DFT results

Within hybrid DFT (HSE06), a germanium–manganese defect pair (Ge_{Ga}–Mn_{Ga}) in wurtzite GaN in P63mc (charge 0, spin 5/2, about C1 symmetry, nucleus: Mn with 4 N at 2.06 to 2.11 Å, part of the defect and with the most spin) (remark: not checked against measurements) is found to have a CQ(⁵⁵Mn) of 16.8 MHz and an EFG asymmetry (Vxx − Vyy)/Vzz of 0.14.